{"formula": "Fe6BSiGe", "sg": "P-6", "xc": "HSE06", "remark": "doubtful: it includes the strain energy of another functional's geometry", "mixing energy relative to Fe₆BGe₂ and Fe₆BSi₂ in the P6̄2m structure [meV atom⁻¹]": -5.586}